Calculated properties

Crystal  Method  Work of interfacial separation [J/m2]  Shortest distance across the interface [angstrom]  Interfacial dipole energy [eV]
HgCdTe2(100) [P-4m2] [zincblende (110)]/Ba2ZnN2(110) [I4/mmm], coincidence cell 3  r2SCAN+rVV10  0.668  2.27  1.88